Simulation summary

When Al(CH3CH(CH2)CH3)3 adsorbed on Al/Rh-terminated RhAl(110) is calculated with rev-vdW-DF2 (remark: some starts fell apart, so it may be short-lived), the shortest adsorbate-to-substrate Al–Rh bond distance is 2.74 Å, the nearest-neighbour distance from adsorbate Al to surface Al is 2.82 Å, the shortest adsorbate-to-substrate H–Rh bond distance is 1.94 Å, the shortest adsorbate-to-substrate C–Rh bond distance is 2.52 Å, the largest Al-C bond length inside the adsorbate is 2.06 Å and the maximum C-C bond length within the adsorbate is 1.55 Å.
We ran rev-vdW-DF2 on AlCl3 adsorbed on Rh(211) (remark: some starts fell apart, so it may be short-lived) and found that its shortest adsorbate-to-substrate Al–Rh bond distance is 2.64 Å, its shortest adsorbate-to-substrate Cl–Rh bond distance is 2.39 Å and its largest Al-Cl bond length inside the adsorbate is 2.33 Å.